Computed values

compound	symmetry	case	functional	remark	E$_{form}$ [eV]
Ti2Al	I4/mmm	neutral Al vacancy, 27-atom cell, Ti-rich	PET-OMat-S (machine-learned potential)	-	1.2
Mg-La-Ag compound Mg$_{3}$La$_{4}$Ag	P4/mmm	Vac$_{La}^{0}$ center (8-fold site), 32-atom host supercell, chemical potentials taken from the elemental phases	GGA-PBEsol	doubtful	1.6